First-principles data

When SnTiO4 (I4_1md) is calculated with HSE06, the calculated smallest valence-to-conduction band separation at the same k-point is 3.48 eV, the density is 5.71 g/cc and the energy relative to the most stable decomposition products is 58 meV atom⁻¹.
When InLuO3 (P6_3cm) is calculated with HSE06, the calculated VBM–CBM gap is 3.36 eV.